First-principles data

Task: estimate the GGA-PBE result for tetragonal ordered Ga₀.₈Al₀.₂As (No. 119) (constrained to the Ga₄AlP₅ lattice) (remark: doubtful).
Answer: static permittivity 13

Q: What does GGA-PBE give for trigonal Mg₂GeO₄ (No. 164) ((0001)-plane biaxial strain: +0.5%)?
A: The static permittivity is 9.

Task: estimate the GGA-PBEsol result for Ruddlesden-Popper Ba₂PbO₄ (No. 139).
Answer: static permittivity 31

Q: What does AM05 give for rock-salt NaBr (Fm-3m) (-2.4% biaxial strain in the (001) plane)?
A: The static permittivity is 7.
When unstrained NaBr (NaCl structure, Fm-3m) is measured, the static permittivity is 5.99.